| Formula | Symmetry | Case | Theory | Remark | Substitution energy E_sub [eV] |
|---|---|---|---|---|---|
| MnFe2Ge3 | Cmmm, #65 | Al substitutional on Ge (AlGe) (site 2 of 2), 1 of 18 replaced | DFT (LDA) | doubtful: it includes the strain energy of another functional's geometry | -0.53 |